First-principles data

α-cristobalite SiO<sub>2</sub>(101) with 2.4 OSiMe3 and 2.4 OH per nm², reaction O-H* + WF6 → O-WF5* + HF (first ligand exchange), simulation cell of area 1.63 nm²
functional: RPBE//r²SCAN+rVV10
remark: r2SCAN+rVV10 missed its lab check on barriers
activation energy from the adsorbed state: 1.59 eV
barrier height measured from the separated reactants: 2.31 eV
E<sub>a</sub>,rev (from adsorbed products): 1.28 eV
overall kinetic barrier (largest E<sub>later</sub> − E<sub>earlier</sub> over all pairs of states, counting desorption): 2.31 eV